splitting of surface-bound CH2NH into surface-bound CH2 and NH on the nitrogen-terminated (10-11) face of the epsilon phase of TaN / r²SCAN+rVV10//rev-vdW-DF2 (remark: the same calculation in rev-vdW-DF2 missed its lab check) / forward barrier Ea,fwd, referenced to the adsorbed reactant: 1.47 eV / transition-state energy relative to the gas-phase reactant: -2.19 eV